DFT results

## bare bixbyite-type Y₂O₃(111), reaction Y(CH3COO)2* + CH3COOH(g) → Y(CH3COO)3* + H* (on O) at a top Y atom (originally bonded to 5 O), A = 1.94 nm² per surface cell
ωB97M-V//r2SCAN+rVV10 results
remark: not checked against measurements; a state may be metastable
ligand-uptake reaction energy: -2.87 eV

## dimerized Si(100)-(2×1) slab with one Si–OH and one Si–H bond per dimer (all Si–OH on the same side of the row), gain peak (mostly the N-C stretch of CH3 bonded to N) in the infrared difference spectrum (after less before, reacting groups only, field normal to the surface, 20 cm-1 line width) of the step O-H* + Hf(NEtMe)4 → O-Hf(NEtMe)3* + HNEtMe, A_cell = 1.2 nm²
r2SCAN+rVV10 results
remark: not checked against measurements; the product may have lower forms
integrated absorption intensity A gained per cell, as for one IR line of equal height: 23 km/mol

## TS1 for Ge-O cleavage of Ge(OGeH₃)(OH)₂-OGeH₃ (GeO₂ cluster model) by HF + H₃O⁺ in aqueous solution, 3 further explicit waters, etchant at 1 mol/L, its parts already together, associative path; at this point: Ge-F forms and H transfer
ωB97M-V/SMD//B3LYP-D4 results
Wiberg bond index (WBI) for the Ge-O bond to the departing group: 0.78
IAO charge on the central Ge atom: 1.76 e
intrinsic atomic orbital (IAO) charge of the departing oxygen: -0.91 e
Wiberg bond index (WBI) for the incipient Ge–F bond: 0.14

## Cl loss from adsorbed SiH₂Cl₂ to give SiH₂Cl* and Cl* on the Ni/Si termination of NiSi(111) after preadsorption of 2.6 PF₃/nm², lateral cell area: 1.16 nm²
rev-vdW-DF2 results
remark: the saddle is mainly another motion than the bond's breaking
stretched Si-Cl bond length in the TS geometry (bond breaking): 2.07 Å
ν_imag of the transition state (magnitude, slab frozen): 127 cm^-1
Bader charge on the adsorbate in the transition state (net): -0.05 e
zero-point vibrational energy correction to the forward reaction barrier: -0.03 eV

## 4H-SiC, pair made of B substituting for C and S substituting for C, 4H polytype, charge state +1, point group Cs
PBEsol at r2SCAN's lattice results
mean separation of the defect's boron atom from 4 neighbouring silicon atoms: 1.904 Å

## SiH₂I adsorbed on the CH₃-precovered Si-terminated NbSi₂(101̄2) surface (7.8 CH₃/nm²), lateral cell area: 1.53 nm²
rev-vdW-DF2 results
remark: the surface itself rearranges; an adsorbed state may be short-lived; may include a further rebuilding of the surface
Bader charge on the adsorbate (net): -0.52 e
work function shift upon adsorption: 0.44 eV
highest unscaled harmonic adsorbate frequency ω_max: 2015 cm^-1

## a-In–Ga–Zn–O with cation ratio In:Ga:Zn = 3:1:2, In atom (bonded to 4 O and 1 H; to 5 O without the defect; 1.75 Å from the defect) at interstitial H (charge -1; as H on metal; nearest metals Zn at 1.7 Å, In at 1.8 Å, In at 2.8 Å, In at 2.8 Å and Ga at 3.4 Å)
HSE06 on r2SCAN geometries results
remark: such values missed their lab check, which had only other elements; a learned potential made the glass; usually not the lowest form at this charge
¹¹⁵In NQCC (C_Q): -308 MHz

## amorphous In-Ga-Zn oxide (In:Ga:Zn = 1:1:4), In atom (bonded to 4 O; to 5 O without the defect; 2.54 Å from the defect) at an O vacancy holding one H (charge +1; as H on metal; the missing O was bonded to 1 In, 1 Ga and 2 Zn; nearest metals Ga at 1.8 Å, Zn at 2.0 Å, In at 2.5 Å, Zn at 2.6 Å and Ga at 3.2 Å)
HSE06 on r2SCAN geometries results
remark: such values missed their lab check, which had only other elements; a learned potential made the glass
¹¹⁵In NQCC (C_Q): 279 MHz

## In2O3 (Ia-3) with Br on 1.04% of the O sites (4.8×10²⁰ cm⁻³), periodic array of neutral dopants, at the undoped r2SCAN lattice, no spin-orbit coupling
TASK on r2SCAN geometries results
remark: not checked against measurements
shift of the lowest VBM sublevel (doped − undoped): -0.026 eV
SW of the lowest VBM sublevel: 84 %
shift caused by doping in the second lowest of the levels split from the top of the valence band: 0.049 eV
SW of the 2nd-lowest VBM sublevel: 13 %

## single Mo adatom on the Cu(111) surface whose outermost layer is one-quarter Co
GGA-PBEsol results
remark: the same calculation in r2SCAN+rVV10 missed its lab check on metal adatoms; functionals disagree on its spin; the added element's arrangement is assumed
adsorption energy relative to the free atom (negative = bound): -4.219 eV

## Si2Cl6 adsorbed on bare Pd(111), coverage 0.95 per nm², intact
rev-vdW-DF2 results
remark: the same calculation in r2SCAN+rVV10 missed its lab check; at best metastable, as a reacted form is lower in r2SCAN+rVV10
adsorption energy (negative if bound): -0.82 eV

## a single Pd adatom at a close-packed step of Ag(100)
RPBE results
remark: the same calculation in r2SCAN+rVV10 missed its lab check on metal adatoms
atomic adsorption energy at the ascending step edge, relative to the free atom (negative if bound): -2.629 eV

## OsAl (space group #221), Rh substituting for Al
r²SCAN results
remark: not checked against measurements
Rh impurity formation energy, referenced to bulk Rh and bulk Al: 2.08 eV

## monoclinic HfO₂ (space group #14), pair made of In substituting for Hf and a Cu interstitial defect, charge +1, spin 1/2, about C1 symmetry, nucleus: Cu with 4 O at 1.90 to 1.93 Å, 1 In at 2.51 Å and 1 Hf at 2.58 Å, part of the defect and with the most spin
HSE results
remark: not checked against measurements
nuclear quadrupole coupling constant e²qQ/h of ⁶³Cu: 24.4 MHz
asymmetry of the EFG tensor: 0.10

## diffusion of the interstitial O along the (211) twin boundary in C11b MoSi2
GGA-PBEsol results
remark: not checked against measurements
E_seg relative to the same defect in bulk MoSi₂ (negative = bound): -1.87 eV

## W substituting for Ni at the Σ5 (210)[001] symmetric tilt grain boundary in CsCl-type NiAl, one solute atom per 0.73 nm²
r²SCAN results
remark: not checked against measurements; the host has moments that may be an artifact
Δ(2γ_int) per solute atom in the Rice-Wang model, solute in the as-cleaved position (negative = embrittling): 0.40 eV
solute-induced change in work of separation, without solute migration to a more stable surface site: 0.09 J/m^2
as-cleaved fracture-surface segregation energy relative to substitutional solute in bulk NiAl (negative = attractive): 0.04 eV

## wz-Al₀.₆₇Sc₀.₃₃N:Zn,Si with 8.33% Zn and 8.33% Si as percentages of all cation sites, zero pressure, single Al₂₄Sc₁₆Si₄Zn₄N₄₈ SQS realization, uniform (no nucleation or domain walls) switching through the layered hexagonal structure
r2SCAN+rVV10 results
remark: not checked against measurements
polarization reversal barrier: 116.0 meV per formula unit
energy of the switched state relative to the initial state, with the dopant sites unchanged: 3.8 meV per formula unit
half the switched polarization along c: 112.7 μC/cm²

## oxygen interstitial in low-density a-InGaZnO₄ with a density of 5.53 g cm⁻³, at a site where it rests at charge 0 as a peroxide ion, with O bonded to Zn at 2.00 Å, In at 2.16 Å, and O bonded to Zn at 2.06 Å, Zn at 2.11 Å, In at 2.28 Å, Fermi level at the conduction band minimum, against ½O2
HSE06 (relaxed in HSE06) results
remark: a learned potential made the glass; not checked against measurements, and a related check on crystals missed; one site in one model; includes a lasting rearrangement of the glass
E_f (q = -2): -1.11 eV

## a-In–Ga–Zn–O with cation ratio In:Ga:Zn = 5:1:6, O atom (of a hydroxyl; neighbours Zn at 2.01 Å (which has 4 O), Zn at 2.08 Å (4 O), Zn at 2.14 Å (5 O); H at 0.974 Å; 0.97 Å from the defect) at interstitial H (charge +1; as a hydroxyl; nearest metals Zn at 2.5 Å, Zn at 2.5 Å, Zn at 2.5 Å, Zn at 2.6 Å and Zn at 2.8 Å)
r²SCAN results
remark: such values missed their lab check; a learned potential made the glass; includes a lasting rearrangement of the glass
¹⁷O C_Q: -5.52 MHz
asymmetry η_Q of the quadrupole coupling tensor: 0.17

## a shorted capacitor of wurtzite Al0.86Sc0.14N (0001) between W-ended WN(0001) electrodes, 8 cation planes thick, ordered alloy with zigzag chains of the rarer cation, NiAs-type WN strained to fit the film, abrupt single-domain model
r2SCAN+rVV10 results
remark: not checked against measurements
P_⊥(mid-film)/P_⊥(bulk): 102 %

## monoclinic ZrO2 (space group P21/c), Mg on Zr's site next to Ta on Zr's site, charge -2, spin 1/2, about C1 symmetry, nucleus: Zr with 7 O at 1.98 to 2.37 Å, 3.87 Å from the atom with the most spin
PBEsol on HSE06 geometries results
remark: hardly checked against measurements for such a metal; the isotropic part is numerically unsure by about 3 MHz; the isotropic part lacks core polarization
isotropic component of the ⁹¹Zr hyperfine tensor: 7.90 MHz

## amorphous In-Ga oxide (In:Ga = 1:1), Ga atom (bonded to 4 O; 3.55 Å from the defect) at an O vacancy (charge 0; the missing O was bonded to 1 In and 2 Ga; nearest metals In at 1.5 Å, Ga at 1.8 Å, Ga at 2.5 Å, Ga at 3.0 Å and Ga at 3.6 Å)
r²SCAN results
remark: not checked against measurements; a learned potential made the glass; with the core hole its sign may differ
initial-state gallium 1s core-electron binding energy minus its mean value in the film without defects: 0.13 eV
initial-state chemical shift of the Ga 1s XPS binding energy from the same atom's defect-free value: 0.11 eV

## the gas-phase protolysis WCl6 + HBr → WBrCl5 + HCl
PW6B95-D3(BJ)//ωB97X-D3(BJ) results
remark: the same calculation in ωB97M-V missed its lab check on activation energies
ΔH‡(298 K) relative to separated reactants on the singlet surface: 109.5 kJ mol⁻¹

## Mo(CH2CHCH2)Cp(CO)2 adsorbed on Mo(321) precovered with 10.8 H per nm², lateral cell area: 1.67 nm²
RPBE//rev-vdW-DF2 results
remark: the same calculation in rev-vdW-DF2 missed its lab check on clean surfaces; an adsorbate's ring lies on the surface, and has nearly left its metal
adsorption energy E_ads (negative = bound): 0.74 eV

## decomposition of adsorbed Co(CO)₂(NO) to adsorbed Co(CO)(NO) and adsorbed CO on Co/Si-terminated CoSi₂(110)
optB88-vdW//rev-vdW-DF2 results
remark: the same calculation in rev-vdW-DF2 missed its lab check; the saddle has no imaginary mode on a rigid slab
forward barrier E_a,fwd, referenced to the adsorbed reactant: 0.01 eV

## bare Si₀.₅Ge₀.₅(100) in the p(2×2) buckled-dimer reconstruction, C atom (bonded to 2 H and C, and to Si of the surface) of intact adsorbed C2H4, adsorption density 0.82 nm⁻²
PBEsol ΔSCF on r2SCAN+rVV10 geometries results
remark: not checked against measurements; one random arrangement of the alloy
C 1s binding energy shift relative to C bonded to 2 H and C in gas-phase C₂H₄: -2.13 eV

## amorphous In₂O₃ network, reaction In-O + CH3OH → In-OCH3 + H-O of one molecule with one In-O bond, lowest identified by screening such bonds
rev-vdW-DF2 on r2SCAN+rVV10 geometries results
remark: the same calculation in r2SCAN+rVV10 missed its lab check on reaction energies; a learned potential made the glass; the search is unsure in glasses with a metal; the attacked bond doesn't fully break
energy change on reaction, starting from the free gas and the gas-free glass (negative when favoured): 1.12 eV

## hydroxylated α-Al2O3(0001), with 15.3 bridging OH per nm², reaction O-H* + (O)2Zr(NEtMe)2* → (O)3Zr(NEtMe)* + HNEtMe (later ligand exchange; following O-H* + Zr(NEtMe)4 → O-Zr(NEtMe)3* + HNEtMe and then O-H* + O-Zr(NEtMe)3* → (O)2Zr(NEtMe)2* + HNEtMe; the grafted Zr is bonded to two O and one OH of the surface), 1.37 nm² cell
r2SCAN+rVV10 results
remark: charges from the smooth valence density
AIM charge of the reacting O atom in the transition structure: -1.50 e
AIM charge of the reacting H atom in the transition structure: 0.58 e
AIM charge of the reacting Zr atom in the transition structure: 2.53 e
AIM charge of the reacting N atom in the transition structure: -1.30 e

## reaction Hf(CH3)(Cp)* → Hf(CH3)* + (Cp)* on Si-terminated HfSi(210) (axes b < c < a)
harmonic transition-state theory on optB88-vdW//rev-vdW-DF2 results
remark: the same calculation in rev-vdW-DF2 missed its lab check on barriers; the saddle has no imaginary mode on a rigid slab; the barrier may be too low, as DFT didn't follow the whole path; a much lower path may exist; DFT didn't follow the whole path
log10 of the forward rate constant in s⁻¹ at 200 °C: -10.9
log10 of the forward rate constant in s⁻¹ at 300 °C: -6.8
log10 of the forward rate constant in s⁻¹ at 400 °C: -4.0
log10 of the reverse rate constant in s⁻¹ at 300 °C, per site at unit coverages: 5.5

## gas-phase ligand exchange Sn(N(CH3)2)4 + Zn(C2H5)2 → Sn(N(CH3)2)3(C2H5) + Zn(N(CH3)2)(C2H5)
r2SCAN-D4//ωB97X-D3(BJ) results
remark: not checked against measurements
298 K reaction enthalpy: -24.0 kJ mol⁻¹

## the reaction Si2H6* → SiH3SiH2* + H* on Si-terminated Mo3Si(110) precovered with 5.9 I per nm², 1.35 nm² cell
optB88-vdW//rev-vdW-DF2 results
remark: the same calculation in rev-vdW-DF2 missed its lab check on clean surfaces' barriers; getting through the layer probably has a higher barrier
reverse reaction barrier with respect to separately adsorbed products: 0.28 eV
transition-state energy relative to the gas-phase reactant: 0.32 eV

## one Ta atom on defect-free freestanding single-layer 1T-PtS₂
r2SCAN+rVV10 results
remark: this method missed its lab check; may not be converged; at its deepest site the atom has taken the place of one Pt, which it pushed off
binding energy at the most stable site, relative to the free atom (positive = bound): 7.93 eV
ΔE at the most stable site vs. bulk Ta: 0.37 eV